Computed values

- gaseous Zn(C11H22N2OPS)2 (C11H22N2OPS has SMILES CC(C)P([S-])(=NC(=O)N1CCCC1)C(C)C), from the crystal with space group P-1, 2 formula units per primitive cell: rev-vdW-DF2 dipole moment μ 3.76 D, lowest harmonic frequency 6 cm-1, mean bond length ⟨d(Zn–O)⟩ 1.976 Å, mean bond length ⟨d(Zn–S)⟩ 2.306 Å
- gaseous TaOBr, name: bromooxotantalum: ωB97M-V without VV10//ωB97X-D3(BJ) (remark: a ground state's spin is unsure) μ 3.46 D
- gaseous ZnCl2(AsH3): PBE0-D3(BJ) electric dipole moment 4.87 D, energy of the highest occupied molecular orbital -8.24 eV, calculated HOMO-LUMO energy gap 6.92 eV, zero-point correction 68.4 kJ/mol, standard molar entropy at 298 K 400 J/(mol K), harmonic ν̃ of the most intense IR band 894 cm-1
- nickel–strontium neutral-atom pair in isolation, lowest state found, a positive value means Sr is the positive end of the dipole: scalar-relativistic r²SCAN dipole moment function μ(R) at R = 0.6 Å 2.24 D, dipole moment function μ(R) at R = 0.7 Å 1.12 D, dipole moment function μ(R) at R = 0.8 Å 1.90 D, dipole moment function μ(R) at R = 0.9 Å 3.01 D, dipole moment function μ(R) at R = 1 Å 3.75 D, dipole moment function μ(R) at R = 1.1 Å 4.19 D
- gaseous YBr2: PBE0-D3(BJ) electric dipole moment 2.92 D, energy of the highest occupied molecular orbital -5.08 eV, calculated HOMO-LUMO energy gap 2.53 eV, zero-point correction 3.3 kJ/mol, standard molar entropy at 298 K 330 J/(mol K), harmonic ν̃ of the most intense IR band 284 cm-1
- beryllium–tungsten neutral-atom pair in isolation, lowest state found, a positive value means W is the positive end of the dipole: scalar-relativistic r²SCAN dipole moment function μ(R) at R = 0.45 Å 1.36 D, dipole moment function μ(R) at R = 0.5 Å 1.56 D, dipole moment function μ(R) at R = 0.6 Å 2.06 D, dipole moment function μ(R) at R = 0.7 Å 2.51 D, dipole moment function μ(R) at R = 0.8 Å 2.80 D, dipole moment function μ(R) at R = 0.9 Å 2.94 D
- vanadium–krypton neutral-atom pair in isolation, lowest state found, a positive value means Kr is the positive end of the dipole: scalar-relativistic r²SCAN dipole moment function μ(R) at R = 2 Å 1.47 D, dipole moment function μ(R) at R = 2.2 Å 1.89 D, dipole moment function μ(R) at R = 2.4 Å 2.03 D, dipole moment function μ(R) at R = 2.6 Å 1.93 D, dipole moment function μ(R) at R = 2.8 Å 1.67 D, dipole moment function μ(R) at R = 3 Å 1.35 D
- manganese–molybdenum neutral-atom pair in isolation, lowest state found, a positive value means Mo is the positive end of the dipole: scalar-relativistic r²SCAN dipole moment function μ(R) at R = 0.25 Å 1.38 D, dipole moment function μ(R) at R = 0.3 Å 3.51 D, dipole moment function μ(R) at R = 0.35 Å 2.42 D, dipole moment function μ(R) at R = 0.4 Å 0.92 D, dipole moment function μ(R) at R = 0.45 Å -0.42 D, dipole moment function μ(R) at R = 0.5 Å -1.47 D
- gaseous triplet RuH(N(SiH3)2)(tmm)(CO)2, tmm: trimethylenemethane: ωB97X-D3(BJ) (remark: a species has a lower, rearranged form; a species is a high-lying triplet, not what would really form) dipole moment μ 3.62 D
- hydrogen–tantalum neutral-atom pair in isolation, lowest state found, a positive value means Ta is the positive end of the dipole: scalar-relativistic r²SCAN dipole moment function μ(R) at R = 1.3 Å 1.14 D, dipole moment function μ(R) at R = 1.4 Å 1.23 D
- gaseous Ga(MeCp)Me2, name: dimethyl(methylcyclopentadienyl)gallium: ωB97M-V without VV10//ωB97X-D3(BJ) μ 0.75 D
- gaseous GeH3(hmds), hmds: bis(trimethylsilyl)amido: PBE0-D3(BJ) electric dipole moment 0.21 D, energy of the highest occupied molecular orbital -6.82 eV, calculated HOMO-LUMO energy gap 6.48 eV, zero-point correction 663.7 kJ/mol, standard molar entropy at 298 K 568 J/(mol K), harmonic ν̃ of the most intense IR band 986 cm-1
- lithium–argon neutral-atom pair in isolation, lowest state found, a positive value means Ar is the positive end of the dipole: scalar-relativistic r²SCAN dipole moment function μ(R) at R = 1.2 Å 3.29 D, dipole moment function μ(R) at R = 1.3 Å 3.44 D, dipole moment function μ(R) at R = 1.4 Å 3.57 D, dipole moment function μ(R) at R = 1.5 Å 3.67 D, dipole moment function μ(R) at R = 1.6 Å 3.74 D, dipole moment function μ(R) at R = 1.8 Å 3.76 D
- gaseous InMe(dmae), name: (2-dimethylaminoethoxo)(methyl)indium: ωB97M-V without VV10//ωB97X-D3(BJ) μ 4.54 D
- gaseous RuI2(CO)2, name: dicarbonyldiiodoruthenium: ωB97M-V without VV10//ωB97X-D3(BJ) μ 0.61 D
- gaseous In(NMe2)(OH)2: PBE0-D3(BJ) electric dipole moment 0.47 D, energy of the highest occupied molecular orbital -6.19 eV, calculated HOMO-LUMO energy gap 4.59 eV, zero-point correction 281.2 kJ/mol, standard molar entropy at 298 K 413 J/(mol K), harmonic ν̃ of the most intense IR band 2970 cm-1
- gaseous Sn(NMe2)3(OiPr): PBE0-D3(BJ) electric dipole moment 0.75 D, energy of the highest occupied molecular orbital -5.80 eV, calculated HOMO-LUMO energy gap 5.51 eV, zero-point correction 900.5 kJ/mol, standard molar entropy at 298 K 633 J/(mol K), harmonic ν̃ of the most intense IR band 2957 cm-1
- chlorine–bromine neutral-atom pair in isolation, lowest state found, a positive value means Br is the positive end of the dipole: scalar-relativistic r²SCAN dipole moment function μ(R) at R = 0.5 Å 0.59 D, dipole moment function μ(R) at R = 0.6 Å 0.57 D, dipole moment function μ(R) at R = 0.7 Å 0.80 D, dipole moment function μ(R) at R = 0.8 Å -0.12 D, dipole moment function μ(R) at R = 0.9 Å -0.27 D, dipole moment function μ(R) at R = 1 Å -0.44 D
- an isolated pair of neutral Y and Re atoms, lowest electronic state found, positive if the Re end is positive: scalar-relativistic r²SCAN dipole moment function μ(R) at R = 1.4 Å -0.76 D, dipole moment function μ(R) at R = 1.5 Å -1.28 D, dipole moment function μ(R) at R = 1.6 Å -1.84 D, dipole moment function μ(R) at R = 1.8 Å -4.71 D, dipole moment function μ(R) at R = 2 Å -3.54 D, dipole moment function μ(R) at R = 2.2 Å -4.10 D
- gaseous TeMe(tBu): PBE0-D3(BJ) electric dipole moment 1.52 D, energy of the highest occupied molecular orbital -5.62 eV, calculated HOMO-LUMO energy gap 5.12 eV, zero-point correction 414.5 kJ/mol, standard molar entropy at 298 K 394 J/(mol K), harmonic ν̃ of the most intense IR band 1180 cm-1
- gaseous AlMe(dmae), name: (2-dimethylaminoethoxo)(methyl)aluminium: ωB97M-V without VV10//ωB97X-D3(BJ) μ 5.31 D
- gaseous TaCl5(SMe2), name: pentachloro(dimethyl sulfide)tantalum: ωB97M-V without VV10//ωB97X-D3(BJ) μ 4.78 D
- gaseous [Y(NHtBu)3]2: PBE0-D3(BJ) electric dipole moment 0.77 D, energy of the highest occupied molecular orbital -5.65 eV, calculated HOMO-LUMO energy gap 5.10 eV, zero-point correction 2160.0 kJ/mol, standard molar entropy at 298 K 1100 J/(mol K), harmonic ν̃ of the most intense IR band 3118 cm-1
- gaseous Ga(triaz)3, triaz: 1,3-diisopropyltriazenido: PBE0-D3(BJ) electric dipole moment 0.12 D, energy of the highest occupied molecular orbital -6.06 eV, calculated HOMO-LUMO energy gap 5.66 eV, zero-point correction 1615.8 kJ/mol, standard molar entropy at 298 K 884 J/(mol K), harmonic ν̃ of the most intense IR band 1452 cm-1
- gaseous ZnEt2(OH2): PBE0-D3(BJ) electric dipole moment 2.29 D, energy of the highest occupied molecular orbital -6.22 eV, calculated HOMO-LUMO energy gap 5.55 eV, zero-point correction 401.2 kJ/mol, standard molar entropy at 298 K 431 J/(mol K), harmonic ν̃ of the most intense IR band 243 cm-1
- gaseous InBr3(CO), name: tribromo(carbonyl)indium: ωB97M-V without VV10//ωB97X-D3(BJ) μ 2.30 D
- gaseous GaBr3(PH3): PBE0-D3(BJ) electric dipole moment 5.49 D, energy of the highest occupied molecular orbital -8.02 eV, calculated HOMO-LUMO energy gap 6.44 eV, zero-point correction 77.8 kJ/mol, standard molar entropy at 298 K 427 J/(mol K), harmonic ν̃ of the most intense IR band 315 cm-1
- gaseous Al(nBu)Cl2: PBE0-D3(BJ) electric dipole moment 3.03 D, energy of the highest occupied molecular orbital -8.09 eV, calculated HOMO-LUMO energy gap 7.57 eV, zero-point correction 329.0 kJ/mol, standard molar entropy at 298 K 413 J/(mol K), harmonic ν̃ of the most intense IR band 570 cm-1
- gaseous GeBr4, from the crystal with space group Pa-3, 8 formula units per primitive cell: rev-vdW-DF2 dipole moment μ 0.00 D, lowest harmonic frequency 70 cm-1, mean bond length ⟨d(Ge–Br)⟩ 2.302 Å
- chlorine–silver neutral-atom pair in isolation, lowest state found, a positive value means Ag is the positive end of the dipole: scalar-relativistic r²SCAN dipole moment function μ(R) at R = 2 Å 4.48 D
- gaseous Ir(EtCp)(cod), cod: 1,5-cyclooctadiene: PBE0-D3(BJ) dipole moment μ 1.25 D, HOMO level -5.56 eV, calculated HOMO–LUMO energy gap 5.35 eV, vibrational zero-point energy 851.4 kJ/mol, standard molar entropy at 298 K 506 J/(mol K)
- gaseous S(NEt2)2: PBE0-D3(BJ) electric dipole moment 1.81 D, energy of the highest occupied molecular orbital -6.28 eV, calculated HOMO-LUMO energy gap 6.06 eV, zero-point correction 734.2 kJ/mol, standard molar entropy at 298 K 506 J/(mol K), harmonic ν̃ of the most intense IR band 3132 cm-1